Calculated properties

Crystal  Space group  Case  Theory  Mean atomic volume [Å3/atom]
LiTiRhGe  #216  -  r²SCAN  14
Zr$_{4}$PSe$_{5}$  #12  +0.8% biaxial strain parallel to (001)  GFN1-xTB (tight binding)  24